First-principles data

Calculations on an O-for-N substitution (ON) in YAl3N4 [Cm] (ordered alloy, Wyckoff position 2a, neighbors: 2 Al + 2 Y, mean distance 1.99 Å) with DD-RSH-CAM (remark: a lower state may be missing; a further charge may be stable; this method missed its lab check) yield a highest stable defect charge state of 1 e and a lowest stable defect charge state of -1 e.
With DD-RSH-CAM, we obtain for a Na-for-Ge substitution (NaGe) in alpha-GeSe [Pnma] (remark: this method missed its lab check) a highest stable defect charge state of 0.00 e and a lowest stable defect charge state of -1 e.
With DD-RSH-CAM, we obtain for Cu at an interstitial site (Cu_{i}) in ZB InP (remark: a lower state may be missing; this method missed its lab check) a highest stable defect charge state of 1 e and a lowest stable defect charge state of 0.00 e.
With DD-RSH-CAM, we obtain for a C-for-Be substitution (CBe) in wurtzite BeO [P63mc] a highest stable defect charge state of 2 e and a lowest stable defect charge state of -4 e.